Simulation summary

* MgEu3Se2Te2 (#160): r²SCAN total magnetic moment per atom 2.62 Bohr magnetons per atom